DFT results

BiBa2SbO6 in Pn-3
functional: r²SCAN
volumetric mass density: 7.39 g/cm³

rubidium neptunium tantalum sulfide Rb2NpTaS6 in R-3m
functional: r²SCAN+rVV10
E_hull: 117 meV atom⁻¹
cohesive energy: 4.72 eV/atom
volumetric mass density: 4.90 g/cm³
formation energy E_f calculated with spin–orbit coupling (SOC): -1.389 eV/atom

magnesium palladium copper boride Mg2Pd4Cu2B in I4/mmm
functional: r²SCAN
orbital-resolved DOS at EF for Pd 4d (eV⁻¹ per Pd atom): 0.21
orbital-resolved DOS at EF for Cu 3d (eV⁻¹ per Cu atom): 0.12
orbital-resolved DOS at EF for B 2p (eV⁻¹ per B atom): 0.52

intermetallic Sc2RuAg in Fm-3m, Mössbauer signal from 99Ru nuclei
functional: r²SCAN
Ru isomer shift relative to Ru metal: 0.06 mm/s
eQV_zz(Ru): 0.00 mm/s

plutonium ruthenium boride PuRuB2 in Pnma
functional: r²SCAN
bulk modulus B0: 195 GPa

C8H10CuN8O6 in P-1
functional: HSE06
max abs(m) in Cu atomic spheres: 0.72 μB

URb2SCl5 in I4mm
functional: r²SCAN+U
modulus of the sulfur nuclear quadrupole coupling e²Qq/h: 1.04 MHz
highest nuclear quadrupole resonance frequency of sulfur: 0.519 MHz

La3In2Al4 in C2/m
functional: r²SCAN
elastic constant C46: -2.4 GPa

Ba3Ag3In8 in Immm
functional: r²SCAN
average volume of barium atoms by Bader partitioning: 28.1 Å3
average volume of silver atoms by Bader partitioning: 25.3 Å3
average volume of indium atoms by Bader partitioning: 28.8 Å3

C17H17BrClNO3 in P-1
functional: r²SCAN+rVV10
nearest-neighbour bond length d(H–O): 0.97 angstrom
nearest-neighbour bond length d(H–N): 1.01 angstrom
nearest-neighbour bond length d(C–H): 1.08 angstrom
nearest-neighbour bond length d(C–O): 1.21 angstrom
minimum C–C interatomic distance: 1.38 angstrom
nearest-neighbour bond length d(C–N): 1.38 angstrom

rubidium uranium molybdenum oxide Rb2U3MoO12 in C2/m
functional: r²SCAN+U
μ_Mo: 1.03 μB

strontium silver gold germanide SrAgAu2Ge in Imm2
functional: r²SCAN
4p orbital population per Ge atom (occupied states): 3.4
occupied Ge 4p band center relative to the Fermi level: -3.09 eV